DFT results

PBE predicts that triclinic Si₁₀GeCSn₈ (P1) has a ΔH_mix relative to Si₅GeSn₄ (Cm) and Si₅CSn₄ (Cm) of 12.18 meV/atom.